r2SCAN+rVV10 run on NdRhO3(001) deposited on MgO(100) finished: work of interfacial separation = 0.908 J/m2, shortest nearest-neighbor distance across the interface = 2.04 Å, interface dipole (ID) = 0.180 eV
r2SCAN+rVV10 run on Cu3Au(111) on KCl(001) (rock salt structure) (remark: this method failed a lab check: a work of adhesion's change between two substrates) finished: work of separation (WoS) = 0.390 J/m2, effective work of adhesion min(W_sep, 2γ_metal) = 0.392 J/m2, wetting angle θ = 139 degrees
r2SCAN+rVV10 run on MgF2(100) deposited on KBr(100) finished: work of interfacial separation = 0.394 J/m2, shortest nearest-neighbor distance across the interface = 2.50 Å, interface dipole (ID) = 1.60 eV
r2SCAN+rVV10 run on GaSb(110) deposited on CuAlTe2(110) finished: work of interfacial separation = 1.13 J/m2, shortest nearest-neighbor distance across the interface = 2.51 Å, interface dipole (ID) = -0.0521 eV